Within PBE, a neutral missing B atom in orthorhombic CsBC7 (Amm2, No. 38) (36-atom cell, from the pure elements) (remark: doubtful: it includes the strain energy of another functional's geometry) is found to have a ΔE_f of 6.7 eV.
A neutral N vacancy (site 1 of 4) in Ge3Si3N8 (Imm2) (28-atom cell, from the pure elements) was studied in r²SCAN, where its ΔE_f equals 4.4 eV.
Within r²SCAN, a neutral B interstitial in TiVO4 (Cmmm) (24-atom cell, from the pure elements) (remark: doubtful: it includes the strain energy of another functional's geometry) is found to have a ΔE_f of -2.0 eV.
A neutral Lu vacancy in KLuF4 (R-3m) (24-atom cell, from the pure elements) was studied in PBEsol (remark: doubtful), where its ΔE_f equals 17.7 eV.
A neutral missing Mo atom (site 1 of 2) in trigonal Mo2Ta2S7Se (P3m1, No. 156) (36-atom cell, from the pure elements) was studied in PBE+D3(BJ), where its ΔE_f equals 6.2 eV.
Within r²SCAN, a neutral missing Y atom in tetragonal YScN2 (P4/mmm, No. 123) (32-atom cell, from the pure elements) is found to have a ΔE_f of 9.7 eV.
Within PBE, neutral Al on the Ru site in rhombohedral Ru2RhNiAl4 (R-3m, No. 166) (32-atom cell, from the pure elements) is found to have a ΔE_f of 1.8 eV.
A neutral missing Te atom (site 2 of 3) in trigonal MoVSTe3 (P3m1, No. 156) (24-atom cell, from the pure elements) was studied in rVV10 (remark: doubtful: it includes the strain energy of another functional's geometry), where its ΔE_f equals 0.6 eV.
A neutral Si vacancy (site 3 of 5) in SnSi5C6 (P3m1) (48-atom cell, from the pure elements) was studied in WC (remark: doubtful: it includes the strain energy of another functional's geometry), where its ΔE_f equals 6.9 eV.
A neutral Al vacancy (site 1 of 6) in Al6N5P (P3m1) (36-atom cell, from the pure elements) was studied in PBE (remark: doubtful: it includes the strain energy of another functional's geometry), where its ΔE_f equals 5.7 eV.
A neutral Cu vacancy in AlCu (P4/mmm) (32-atom cell, Al-rich) was studied in PBE+D3 (remark: doubtful: it includes the strain energy of another functional's geometry), where its ΔE_f equals 0.0 eV.
A neutral Mn-on-Si antisite in Mn2FeSi (Fm-3m) (32-atom cell, from the pure elements) was studied in SevenNet-0 (machine-learned potential) (remark: not the ground state), where its ΔE_f equals 1.6 eV.
Within r²SCAN, neutral In on the As site (next to 1 Ga and 3 In) in CuPt-type In0.5Ga0.5As (28-atom cell, from the pure elements) (remark: doubtful: it includes the strain energy of another functional's geometry) is found to have a ΔE_f of 2.8 eV.
Within r²SCAN, a neutral Ti vacancy (site 2 of 2) in Ti4InC2Sb (P-6m2) (32-atom cell, from the pure elements) (remark: doubtful: it includes the strain energy of another functional's geometry) is found to have a ΔE_f of 4.6 eV.
A neutral N vacancy in Ti2CN (P4/mmm) (under +1% of biaxial strain in the (001) plane, 32-atom cell, from the pure elements) was studied in PBEsol, where its ΔE_f equals 3.0 eV.
Within PET-MAD-S 1.6 (machine-learned potential), neutral Si on the Pd site (site 1 of 2) in orthorhombic Pt3PdSi2 (Amm2, No. 38) (36-atom cell, from the pure elements) is found to have a ΔE_f of 1.9 eV.